crystal	symmetry	method	result
YCrTiO₆	Cc	r²SCAN+U shifted to the HSE06 gap	long-wavelength index of refraction 2.34; electronic dielectric constant 5.47; RI at 589 nm 2.60; static electronic birefringence 0.236; birefringence at 589 nm 0.340; direct absorption edge (α = 1 μm⁻¹) 2.36 eV
NdYNBr₃	C2/m	r²SCAN+rVV10 shifted to the HSE06 gap	long-wavelength index of refraction 2.07; electronic dielectric constant 4.28; RI at 589 nm 2.14; static electronic birefringence 0.061; birefringence at 589 nm 0.072; Abbe's number 22
Cs₂GdHoSe₄	P3̄m1	r²SCAN+rVV10 shifted to the HSE06 gap	long-wavelength index of refraction 2.30; electronic dielectric constant 5.28; RI at 589 nm 2.45; static electronic birefringence 0.070; birefringence at 589 nm 0.102; direct absorption edge (α = 1 μm⁻¹) 3.23 eV
K2TlCdF5	Immm	r²SCAN shifted to the HSE06 gap	long-wavelength index of refraction 1.56; electronic dielectric constant 2.44; RI at 589 nm 1.58; static electronic birefringence 0.009; birefringence at 589 nm 0.010; Abbe's number 46
GaNbF₆	R3̄	r²SCAN shifted to the HSE06 gap	long-wavelength index of refraction 1.64; electronic dielectric constant 2.68; RI at 589 nm 1.67; static electronic birefringence 0.027; birefringence at 589 nm 0.031; Abbe's number 24
Ba2Ge5N8	Pmn21	r²SCAN shifted to the HSE06 gap	long-wavelength index of refraction 2.18; electronic dielectric constant 4.77; RI at 589 nm 2.25; static electronic birefringence 0.046; birefringence at 589 nm 0.051; Abbe's number 26
K₂PuO₂F₄	C2/m	r²SCAN shifted to the HSE06 gap	long-wavelength index of refraction 1.60; electronic dielectric constant 2.57; RI at 589 nm 1.62; static electronic birefringence 0.233; birefringence at 589 nm 0.243; Abbe's number 51
Sr₂CaCu₂O₄Cl₂	I4/mmm	r²SCAN shifted to the HSE06 gap	long-wavelength index of refraction 2.12; electronic dielectric constant 4.49; RI at 589 nm 2.26; static electronic birefringence 0.403; birefringence at 589 nm 0.568; direct absorption edge (α = 1 μm⁻¹) 3.47 eV